GGA-PBE run on Co2Ag (P-3m1), cobalt-site gold, with 25% gold finished: electronic density of states near the Fermi level (within about 0.4 eV) = 0.970 states/eV per atom, spin polarisation near the Fermi level = -69.42 %, net spin magnetisation per cell = 5.187 μ_B, maximum spin magnetic moment on a single atom = 1.817 μ_B